First-principles data

InAlSb2 (P-4m2) was studied in mBJ (remark: doubtful), where its CBM effective mass equals 0.08 m_0.
Ni4FeRu3 (R-3m) was studied in DFT-PBE, where its unit-cell edge length a equals 5.175 angstrom, its cell parameter along the c axis equals 12.68 angstrom, its mass per unit volume equals 10.06 g/cc, its mean nearest-neighbor separation equals 2.587 angstrom, its smallest first-neighbour distance of ruthenium equals 2.587 angstrom and its first-shell Ru bond distance (max.) equals 2.588 angstrom.
Zn2SSe (P3m1) (+2% (11-20) biaxial strain) was studied in DFT-r2SCAN, where its mean atomic volume equals 22 Å^3/atom.
Ge3Si3N8 (C2) (-1% (100) biaxial strain) was studied in HSE06@PBE, where its calculated band gap equals 4.5 eV.
InAlN2 (Pna21) was studied in DFT-r2SCAN, where its mass per unit volume equals 5.539 g/cc, its mean nearest-neighbor separation equals 1.954 angstrom, its unit-cell edge length a equals 5.715 angstrom, its b lattice parameter equals 6.647 angstrom, its cell parameter along the c axis equals 5.361 angstrom and its shortest In–X distance (X any atom) equals 2.152 angstrom.
monoclinic NiP2 (C2/c) (+1.6% biaxial strain in the (100) plane, other dimensions held) was studied in DFT-PBEsol (remark: doubtful: the k-points may have missed a band edge, or a crossing of bands), where its CBM effective mass equals 0.85 m_0.
K (Im-3m) was studied in DFT (LDA), where its c44 equals 3.15 GPa and its Voigt-Reuss-Hill Poisson ratio ν_VRH equals 0.358. In the lab, it shows a C44 of 1.88 GPa (cubic, single crystal, 295 K) and a Poisson's ratio of 0.35 (bcc).
ScCr4Sb2 (P4_2nm) was studied in DFT-PBE, where its unit-cell edge length a equals 7.335 angstrom and its cell parameter along the c axis equals 4.369 angstrom.
Ta2Ti3CN4 (Cm) was studied in DFT-PBEsol, where its mass per unit volume equals 9.355 g/cc, its mean nearest-neighbor separation equals 2.143 angstrom, its unit-cell edge length a equals 7.507 angstrom, its b lattice parameter equals 2.919 angstrom, its cell parameter along the c axis equals 9.664 angstrom and its β (conventional cell) equals 106.0 °.
Ba2TiZrO6 (P4/mmm) (-2% strain applied along the [100] axis) was studied in rigid-ion Morse (force field), where its mean atomic volume equals 14 Å^3/atom.
TiFe3O6 (R3) (+2% biaxial strain in (0001), no Poisson relaxation) was studied in DFT (LDA), where its density of states within about 0.2 eV of the Fermi energy equals 0.562 states/eV per atom, its spin polarisation of the electronic states near the Fermi level equals -65.91 %, its largest single-site spin moment (m_max) equals 3.436 Bohr magnetons, its strain energy per atom equals 10.12 meV/atom and its average in-plane stress (tensile positive) equals 8.294 GPa.
Fe5Zn3Cr4O16 (C222) was studied in PBE+U, where its ΔEf equals -2.0 eV per atom.
AuAgHg2 (Pmm2) (-2.25% biaxial strain in the (001) plane) was studied in vdW-DF-cx, where its DOS at the Fermi level equals 0.324 states/eV per atom.
SbGa2N2As (I-4m2) was studied in DFT-PBE, where its ΔEf equals 0.3 eV per atom.
ZrI4 (C2/c) (-0.75% (001) biaxial strain) was studied in PBE0@PBE, where its calculated direct band gap equals 3.537 eV.
Within PBE+U, SrNiMn3O8 (R-3m) is found to have a largest single-site spin moment (m_max) of 3.190 Bohr magnetons.